{"formula": "NbHf2VO8", "sg": "C222", "xc": "GGA-PBEsol", "maximum site-projected spin moment [μ_B]": 1.737}